crystal, space group, method, shear modulus [GPa], elastic modulus [GPa]
Sr2CuO3Cl, P4/nmm, r2SCAN+U+rVV10, 50, 124
Li2CuSb, F-43m, r2SCAN+rVV10, 41, 100
AgHg2InSe4, Cm, r²SCAN, 13, 36
Ta5W5Mo2, P4/mmm, r²SCAN, 102, 270
Ca2Sc2Sn2O, I4/mmm, r²SCAN, 43, 106
CuPtTe4, P2/m, r2SCAN+rVV10, 30, 77
AsS2, C2, r²SCAN, 7, 18
Mg2PN3, Cmc2_1, r²SCAN, 94, 237
TaCr2, Fd-3m, r2SCAN+rVV10, 86, 234
Cu3HfTe4, P-43m, r2SCAN+rVV10, 18, 47
Y5Sb4Te, Immm, r2SCAN+rVV10, 42, 104
brown phase BaNd2CuO5, -, r2SCAN+U+rVV10, 69, 178
MgAl7, Fm-3m, LDA, 43, 109
SrPt3As, P4mm, r²SCAN, 45, 120
Rh7Pd6, R-3m, r²SCAN, 32, 91
Y4CoGe8, Pmm2, r²SCAN, 54, 132
Ti2Te, C2/m, r²SCAN, 44, 110
Zr4N, P-3m1, r²SCAN, 41, 110
lanthanum oxyselenide, P-3m1, r²SCAN, 50, 129
NiGeTeO6, P-31c, r2SCAN+U, 82, 211
Cu5Sn2Te7, C2, r²SCAN, 21, 56
Mg2Ir2Ge, Immm, PBEsol, 56, 148
zircon terbium vanadate, -, r²SCAN, 53, 141
ilmenite-type MgSnO3, R-3, r2SCAN+rVV10, 86, 220